Simulation summary

| Compound | Symmetry | System | Theory | Result |
|---|---|---|---|---|
| Er2 Ir1 Ru1 | Fm-3m | partner: Cu(001) | r²SCAN+rVV10 | adhesion energy per unit area on Cu(001) calculated with r2SCAN+rVV10 3.20 J m-2; adhesion-to-cohesion ratio for contact with copper (001) at the r²SCAN-rVV10 level 0.78 |
| Dy1 Ru2 Si2 | I4/mmm | partner: Cu(001) | r²SCAN+rVV10 | adhesion energy per unit area on Cu(001) calculated with r2SCAN+rVV10 2.97 J m-2 |
| Ti7BeB8C2 | P-3m1 | partner: Cu(001) | r²SCAN+rVV10 | adhesion energy per unit area on Cu(001) calculated with r2SCAN+rVV10 4.43 J m-2; adhesion-to-cohesion ratio for contact with copper (001) at the r²SCAN-rVV10 level 1.08 |
| HfNF | P21/c | partner: Cu(001) | r²SCAN+rVV10 | adhesion energy per unit area on Cu(001) calculated with r2SCAN+rVV10 0.56 J m-2; adhesion-to-cohesion ratio for contact with copper (001) at the r²SCAN-rVV10 level 0.14; r2SCAN+rVV10 interfacial energy with Cu(001) 2.64 J m-2 |
| TaIr6Ga | Fm-3m | partner: Cu(001) | r²SCAN+rVV10 | adhesion energy per unit area on Cu(001) calculated with r2SCAN+rVV10 3.58 J m-2 |
| B2 Co2 Er1 | I4/mmm | partner: Cu(001) | r²SCAN+rVV10 | adhesion energy per unit area on Cu(001) calculated with r2SCAN+rVV10 3.71 J m-2; adhesion-to-cohesion ratio for contact with copper (001) at the r²SCAN-rVV10 level 0.91 |
| Er2 Ir3 Mg1 | P4/mmm | partner: Cu(001) | r²SCAN+rVV10 | adhesion energy per unit area on Cu(001) calculated with r2SCAN+rVV10 3.37 J m-2 |